Q: What does r2SCAN give for the (001) face of tetragonal Hf4ZrC4 in I4/m, tetragonal?
A: The vacuum work function is 3.52 eV.